amorphous In-Zn oxide (In:Zn = 1:2), Zn atom (bonded to 4 O; 3.83 Å from the defect) at interstitial H (charge -1; as a hydroxyl; nearest metals Zn at 2.4 Å, Zn at 2.5 Å, Zn at 2.5 Å, Zn at 2.5 Å and In at 3.1 Å) by LAK on r2SCAN geometries (remark: such values missed their lab check; a learned potential made the glass; it may ionize in a larger cell; metals trap two of the electrons, and in HSE06 such forms are almost never as stable as charge +1; includes a lasting rearrangement of the glass; the sign means little, as η is near 1) => electric quadrupole interaction constant C_Q(⁶⁷Zn) 42.4 MHz
interfacial diffusion of Bi at the Cu(111)/Ru(0001) coincidence interface, 13:12 surface unit cells, twist angle 16.1°, in-plane strain in Ru of -2.7% and -2.7% by r²SCAN (remark: this method missed its lab check; an idealized interface) => E(substitutional Bi) − E(most stable Bi state there) 0.00 eV, E(Bi_Cu + V_Cu pair) − E(most stable Bi state there) 0.17 eV
4H-CSi (space group P6₃mc), V_C-Sc_Si associate, most stable geometry for each charge state by DD-r2SCAN (remark: not checked against measurements) => minimum principal component of the elastic dipole tensor for q = 0 (positive = expansive) 0.3 eV, intermediate eigenvalue of the elastic dipole tensor in charge state 0 (positive for lattice expansion) 8.2 eV, highest principal component of the elastic dipole tensor, P_max (charge state 0, positive for expansion of the host) 13.5 eV
one Ir adatom on strained Pt(111) (ε_xx = ε_yy = +1.5%) by PBEsol (remark: functionals disagree on its spin) => d_TS(ad–Pt), shortest, lowest-barrier hop 2.40 Å, height above the topmost atom of the clean surface at the saddle point of the lowest-barrier hop 1.66 Å, atoms-in-molecules (AIM) charge at the saddle point of the minimum-barrier hop 0.10 e, absolute Hirshfeld spin moment of the adatom at the saddle point of the easiest hop 0.94 μ_B
CH₃CH(CH₃)NH* → CH₃CH(CH₃)N* + H* step on the (101) face of Al/Cu-terminated θ-CuAl₂ by r2SCAN+rVV10//rev-vdW-DF2 (remark: not checked against measurements) => reaction energy at infinite separation of the adsorbed species 0.03 eV
gaseous V(NtBu)I3⁺, doublet, cation of: (tert-butylimido)triiodovanadium by ωB97X-D3(BJ) => zero-point energy 3.539 eV
gaseous Ti(OiPr)4, name: tetraisopropoxotitanium (TTIP) by G0W0@ωB97X-D3(BJ)//ωB97X-D3(BJ) (remark: not checked against measurements) => BE of occupied level 7 (levels counted from the highest, degeneracies grouped) 12.8 eV, BE of occupied level 8 (levels counted from the highest, degeneracies grouped) 13.3 eV, BE of occupied level 9 (levels counted from the highest, degeneracies grouped) 13.6 eV, BE of occupied level 10 (levels counted from the highest, degeneracies grouped) 13.6 eV, BE of occupied level 11 (levels counted from the highest, degeneracies grouped) 13.6 eV, BE of occupied level 12 (levels counted from the highest, degeneracies grouped) 13.9 eV
F-covered Cu(100) at a coverage of 1.0 F atoms/nm², starting from the clean surface, removal of one surface atom as CuF(g), surface unit cell of 1.01 nm² by rev-vdW-DF2//r2SCAN+rVV10 (remark: not checked against measurements; an upper bound) => energy of removal at the most favourable site found, using surface ligands where any are needed 3.80 eV
sapphire (Al₂O₃), Si_Al-Ga_Al associate, charge -1, C3 symmetry, atom: the defect's Si, with 6 O as neighbours by r²SCAN => highest single-atom vibrational wavenumber with all other atoms frozen 525 cm⁻¹, Einstein wavenumber along the intermediate principal axis (all other atoms fixed) 524 cm⁻¹, Einstein wavenumber along the softest principal axis (all other atoms fixed) 474 cm⁻¹
amorphous In-Ga-Zn oxide (In:Ga:Zn = 3:1:1), O atom (bonded to 2 In and 1 Ga; 2.93 Å from the defect) at interstitial H (charge -1; as H on metal; nearest metals Zn at 1.6 Å, Ga at 1.8 Å, In at 3.1 Å, In at 3.3 Å and In at 3.3 Å) by LAK on r2SCAN geometries (remark: such values missed their lab check; a learned potential made the glass; usually not the lowest form at this charge) => oxygen-17 quadrupolar coupling C_Q 5.12 MHz
amorphous In-Ga-Zn oxide (In:Ga:Zn = 1:1:4), Ga atom (bonded to 4 O; 3.69 Å from the defect) at an O vacancy (charge 0; the missing O was bonded to 1 In and 2 Zn; nearest metals Zn at 1.6 Å, Zn at 1.7 Å, In at 1.8 Å, Zn at 2.8 Å and In at 3.0 Å) by HSE06 on r2SCAN geometries (remark: such values missed their lab check; a learned potential made the glass) => C_Q(⁷¹Ga) 12.5 MHz
α-cristobalite SiO₂(101) with 4.9 Q³ silanols/nm², C atom (in C5H14OSbSiTe; bonded to 3 H and C) of the adsorbed product of the step O-Sb(OEt)2* + Te(SiMe3)2 → O-Sb(OEt)(Te(SiMe3))* + SiMe3(OEt) (earlier: Sb(OEt)3 binds at O-H and loses OEt as EtOH), adsorption density 0.61 nm⁻² by r2SCAN on r2SCAN+rVV10 geometries (remark: the product may have lower forms; less sure, as electrons probably drifted into a level that the hole pulls down) => Bader atomic charge q(C) in the core-hole final state, hole charge counted -1.10 e, core-hole-induced increase in the adsorbate's Bader electron count (overestimates CT) 0.06
fluorinated m-HfO₂(1̄11), F areal density 18.3 × 10¹⁴ cm⁻², ligand transfer F* + Al(CH3)3 → CH3* + AlF(CH3)2, which hands CH3 to a top Hf atom (originally bonded to 5 F and 3 O; already with 2 CH3 in place of as many F), surface unit cell of 1.31 nm² by r2SCAN+rVV10 (remark: the starting surface has a lower form; the surface is metastable, as it has a lower form) => zero-point vibrational energy correction to the adsorption energy before reaction 0.05 eV
Si₂Ta (space group P6₂22), free-standing 1.09 nm thick (0001) film, 5-monolayer film, J ∥ [101̄0], 300 K by PBEsol + non-self-consistent spin-orbit coupling on rescaled r2SCAN geometries (remark: not checked against measurements) => ballistic conductance divided by width (G_b/W) 7.63 G₀/nm, G_ballistic/A 0.542 ×10¹⁵ S/m², ballistic conductance per unit area relative to bulk 1.51, relative conductivity σ/σ_bulk (constant-τ approximation, same τ for both) 1.10
reaction Ru(EtCp)2* → Ru(EtCp)* + (EtCp)* on Al/Ru-terminated RuAl(110) by RPBE//rev-vdW-DF2 (remark: the saddle is mainly another motion than the bond's breaking; the reactant is unbound in this method, so this means little) => barrier height from the adsorbed reactant to the transition state 2.21 eV
perovskite BaTiO₃ containing 2 K-for-Ba substitution(s) and 1 O vacancy among 8 formula units, most stable ordering identified (Cm), optimized at zero stress by r2SCAN+rVV10 (remark: not checked against measurements) => maximum deviation of oxygen from its ideal crystallographic position 0.16 Å